First-principles data

[PBE0-D3(BJ)//ωB97X-D3(BJ)] gaseous Y(NH2)3, name: triamidoyttrium (remark: not checked against measurements): vertical IE = 8.08 eV, adiabatic IP = 7.80 eV, adiabatic electron affinity = 0.27 eV, first VDE of the corresponding monoanion = 0.55 eV
[ωB97M-V//ωB97X-D3(BJ)] gaseous AuMe(PMe3), name: methyl(trimethylphosphine)gold (remark: not checked against measurements): vertical IE = 8.11 eV, adiabatic IP = 7.72 eV
[r²SCAN-D4//ωB97X-D3(BJ)] gaseous RuCl2(OH), name: dichloro(hydroxo)ruthenium (remark: not checked against measurements; a ground state's spin is unsure): vertical IE = 9.16 eV, adiabatic IP = 8.85 eV, vertical electron affinity = 2.25 eV, adiabatic electron affinity = 2.68 eV
[r²SCAN-D4//ωB97X-D3(BJ)] gaseous SiCl(NMe2)2, name: chlorobis(dimethylamido)silicon (remark: not checked against measurements): vertical IE = 7.13 eV, adiabatic IP = 5.89 eV, vertical electron affinity = 0.50 eV, adiabatic electron affinity = 1.44 eV, first VDE of the corresponding monoanion = 2.09 eV
[r²SCAN-D4//ωB97X-D3(BJ)] gaseous Ga(CF3)3, name: tris(trifluoromethyl)gallium (remark: this method's mean absolute error is over its lab check's limit): vertical IE = 10.95 eV
[ωB97M-V//ωB97X-D3(BJ)] gaseous TaEtCl3, name: trichloro(ethyl)tantalum (remark: not checked against measurements): vertical IE = 7.23 eV, AIE (cation rearranges) = 6.74 eV, vertical electron affinity = 1.13 eV
[PBE0-D3(BJ)//ωB97X-D3(BJ)] gaseous MoBr(CO)3, name: bromotricarbonylmolybdenum (remark: not checked against measurements): vertical IE = 8.71 eV, adiabatic IP = 8.37 eV, vertical electron affinity = 3.05 eV, adiabatic electron affinity = 3.47 eV, first VDE of the corresponding monoanion = 3.80 eV
[ωB97M-V//ωB97X-D3(BJ)] gaseous ZrI4, name: zirconium tetraiodide: vertical IE = 9.55 eV
[r²SCAN-D4//ωB97X-D3(BJ)] gaseous PH2(SH), name: (sulfanyl)phosphine (remark: not checked against measurements): vertical IE = 9.75 eV, adiabatic IP = 8.87 eV, adiabatic electron affinity = 0.23 eV, first VDE of the corresponding monoanion = 1.53 eV
[ωB97M-V//ωB97X-D3(BJ)] gaseous WCl2(OH), name: dichloro(hydroxo)tungsten (remark: not checked against measurements): vertical IE = 8.31 eV, vertical electron affinity = 1.16 eV
[CCSD(T)//ωB97X-D3(BJ)] gaseous Mo(O)Et, name: ethyloxomolybdenum (remark: not checked against measurements): vertical IE = 7.30 eV, vertical electron affinity = 0.71 eV
[r²SCAN-D4//ωB97X-D3(BJ)] gaseous ZrCl3Br, name: bromotrichlorozirconium: vertical IE = 10.77 eV
[ωB97M-V//ωB97X-D3(BJ)] gaseous GaMe2(CH2SiMe3), name: dimethyl(trimethylsilylmethyl)gallium: vertical IE = 9.03 eV
[ωB97M-V//ωB97X-D3(BJ)] gaseous LaOF, name: fluorooxolanthanum (remark: not checked against measurements): vertical IE = 8.81 eV, adiabatic IP = 8.44 eV, vertical electron affinity = 0.73 eV
[PBE0-D3(BJ)//ωB97X-D3(BJ)] gaseous AlH(OH2), name: aquahydridoaluminium (remark: not checked against measurements; a structure keeps a stray imaginary mode): vertical IE = 6.99 eV, adiabatic IP = 6.73 eV, AEA (anion consists of loosely bound fragments) = 0.37 eV
[PBE0-D3(BJ)//ωB97X-D3(BJ)] gaseous AlMe2(O2CH), name: (formato)dimethylaluminium (remark: not checked against measurements): vertical IE = 9.71 eV, adiabatic IP = 8.96 eV
[r²SCAN-D4//ωB97X-D3(BJ)] gaseous HfCp2(NH2), name: amidobis(cyclopentadienyl)hafnium (remark: not checked against measurements): vertical IE = 5.43 eV, adiabatic IP = 5.40 eV
[B2GP-PLYP-D3(BJ)//ωB97X-D3(BJ)] gaseous NsBu2, name: di-sec-butylaminyl radical (remark: not checked against measurements): vertical IE = 8.63 eV, AIE (cation rearranges) = 4.49 eV, vertical electron affinity = 0.53 eV, first VDE of the corresponding monoanion = 0.94 eV
[ωB97M-V//ωB97X-D3(BJ)] gaseous MeSH, name: methanethiol: vertical IE = 9.42 eV, adiabatic IP = 9.34 eV
[B2GP-PLYP-D3(BJ)//ωB97X-D3(BJ)] gaseous BH, name: boron monohydride: vertical IE = 9.52 eV, adiabatic IP = 9.51 eV
[ωB97M-V//ωB97X-D3(BJ)] gaseous AlH(NEt2), name: (diethylamido)hydridoaluminium (remark: not checked against measurements): vertical IE = 7.13 eV, adiabatic IP = 5.91 eV, vertical electron affinity = 0.65 eV, adiabatic electron affinity = 1.17 eV, first VDE of the corresponding monoanion = 1.43 eV
[CCSD(T)//ωB97X-D3(BJ)] gaseous P2, name: diphosphorus: vertical IE = 10.68 eV
[r²SCAN-D4//ωB97X-D3(BJ)] gaseous MoO2F2, name: difluorodioxomolybdenum (remark: not checked against measurements): vertical IE = 12.19 eV, adiabatic IP = 11.86 eV, vertical electron affinity = 0.76 eV, adiabatic electron affinity = 1.85 eV, first VDE of the corresponding monoanion = 2.50 eV
[PBE0-D3(BJ)//ωB97X-D3(BJ)] gaseous MnCp(NH2), name: amido(cyclopentadienyl)manganese (remark: not checked against measurements): vertical IE = 7.16 eV, adiabatic IP = 7.04 eV, vertical electron affinity = 0.00 eV, adiabatic electron affinity = 0.13 eV, first VDE of the corresponding monoanion = 0.36 eV
[r²SCAN-D4//ωB97X-D3(BJ)] gaseous Zr(NEt2)2, name: bis(diethylamido)zirconium (remark: not checked against measurements; a ground state's spin is unsure; not a one-electron transition, so may not be a spectrum's first strong band): vertical IE = 5.35 eV
[PBE0-D3(BJ)//ωB97X-D3(BJ)] gaseous S(OH), name: hydroxosulfur (remark: not checked against measurements): vertical IE = 9.58 eV, adiabatic IP = 9.37 eV, vertical electron affinity = 1.24 eV, adiabatic electron affinity = 1.47 eV, first VDE of the corresponding monoanion = 1.68 eV
[CCSD(T)//ωB97X-D3(BJ)] gaseous ZnCl(OEt), name: chloro(ethoxo)zinc (remark: not checked against measurements): vertical IE = 10.05 eV, adiabatic IP = 9.70 eV, adiabatic electron affinity = 0.73 eV, first VDE of the corresponding monoanion = 2.14 eV
[CCSD(T)//ωB97X-D3(BJ)] gaseous BEt, name: ethylboron: vertical IE = 8.67 eV
[B2GP-PLYP-D3(BJ)//ωB97X-D3(BJ)] gaseous WCl5(C2H4), name: pentachloro(ethylene)tungsten (remark: not checked against measurements): vertical IE = 8.23 eV, adiabatic IP = 8.11 eV, vertical electron affinity = 3.00 eV, adiabatic electron affinity = 3.28 eV, first VDE of the corresponding monoanion = 3.53 eV
[r²SCAN-D4//ωB97X-D3(BJ)] gaseous Al(SH)2, name: bis(sulfanyl)aluminium (remark: not checked against measurements): vertical IE = 8.09 eV, adiabatic IP = 7.28 eV, vertical electron affinity = 1.32 eV, adiabatic electron affinity = 1.78 eV, first VDE of the corresponding monoanion = 2.11 eV
[PBE0-D3(BJ)//ωB97X-D3(BJ)] gaseous MoO(NMe2), name: (dimethylamido)oxomolybdenum (remark: not checked against measurements): vertical IE = 7.28 eV, adiabatic IP = 7.19 eV, vertical electron affinity = 0.55 eV, adiabatic electron affinity = 0.62 eV, first VDE of the corresponding monoanion = 0.63 eV
[PBE0-D3(BJ)//ωB97X-D3(BJ)] gaseous ScEtCl2, name: dichloro(ethyl)scandium (remark: not checked against measurements): vertical IE = 9.22 eV, adiabatic IP = 8.34 eV, vertical electron affinity = 0.74 eV, adiabatic EA with rearrangement of the anion = 1.18 eV, VDE of the anion after isomerisation = 1.59 eV